{"compound": "a-Si₃N₄ with 4.3 F/nm² and 4.3 NH/nm²", "system": "C atom (bonded to 3 H and N; one of 8 alike) of intact adsorbed Hf(NMe2)4, θ = 0.86 nm⁻²", "method": "r²SCAN on r²SCAN+rVV10 geometries", "remark": "one small patch, and a learned potential made the glass; the surface is metastable, as it has a lower form", "Bader effective charge of carbon in the ground state [e]": 0.34, "atoms-in-molecules (AIM) charge on C with the core vacancy present and its charge counted [e]": -0.76, "change in adsorbate Bader electron population from the ground state to the core-hole state (overestimates electron transfer)": 0.09, "spread of the C 1s initial-state shifts across like atoms (highest minus lowest) [eV]": 0.51}
{"compound": "clean Si(100)-p(2×2) surface with asymmetric dimers", "system": "C atom (in C6H18N3Ti; bonded to 3 H and N; C-N 1.48 Å) of the adsorbed product of the step Ti(NMe2)4 → Ti(NMe2)3* + NMe2*, θ = 0.85 nm⁻²", "method": "r²SCAN on r²SCAN+rVV10 geometries", "remark": "the product may have lower forms", "Bader effective charge of carbon in the ground state [e]": 0.25, "atoms-in-molecules (AIM) charge on C with the core vacancy present and its charge counted [e]": -0.81, "change in adsorbate Bader electron population from the ground state to the core-hole state (overestimates electron transfer)": 0.22}
{"compound": "α-cristobalite SiO₂(101) surface with 4.9 F atoms per nm²", "system": "C atom (bonded to 2 H, N and C; C-N 1.46 Å, C-C 1.53 Å; one of 3 alike) of intact adsorbed Hf(NEtMe)4, θ = 0.61 nm⁻²", "method": "r²SCAN on r²SCAN+rVV10 geometries", "Bader effective charge of carbon in the ground state [e]": 0.41, "atoms-in-molecules (AIM) charge on C with the core vacancy present and its charge counted [e]": -0.74, "change in adsorbate Bader electron population from the ground state to the core-hole state (overestimates electron transfer)": 0.07}
{"compound": "4H-CSi", "space_group": "P6₃mc, #186", "system": "C antisite on the Si site neighboring a Mg atom occupying a Si lattice site (C_Si–Mg_Si), 4H polytype, charge -2, on the Si site with 4 C at 1.88 to 1.89 Å, atom: C with 3 Si at 1.80 to 1.81 Å and 1 Mg at 2.08 Å, 2.1 Å from the defect", "method": "DFT (r2SCAN)", "ground-state partial charge on carbon from Bader analysis [e]": -2.76, "defect-induced change in the Bader charge on carbon [e]": -0.03}
{"compound": "hydroxylated hexagonal La2O3(0001), with 10.0 OH per nm²", "system": "C atom (in C6H6N; bonded to N and 2 C) of the adsorbed product of the step OH* + aniline → NHPh* + H2O, coverage 0.83 per nm²", "method": "r²SCAN on r²SCAN+rVV10 geometries", "remark": "one of several forms of this termination; the surface is metastable, as it has a lower form; the product may have lower forms", "Bader effective charge of carbon in the ground state [e]": 0.51}
{"compound": "amorphous Al₂O₃ with 7.2 OH groups/nm²", "system": "C atom (in C16H41N4Ta; bonded to 3 H and C; one of 9 alike) of reacted Ta(NtBu)(NEt2)3 (turned into C16H41N4Ta (with H2 from the slab, on O)), θ = 0.45 nm⁻²", "method": "r²SCAN on r²SCAN+rVV10 geometries", "remark": "one small patch, and a learned potential made the glass; the surface is metastable, as it has a lower form; other products may be lower", "Bader effective charge of carbon in the ground state [e]": 0.03, "atoms-in-molecules (AIM) charge on C with the core vacancy present and its charge counted [e]": -1.08, "change in adsorbate Bader electron population from the ground state to the core-hole state (overestimates electron transfer)": 0.10, "spread of the C 1s initial-state shifts across like atoms (highest minus lowest) [eV]": 0.71}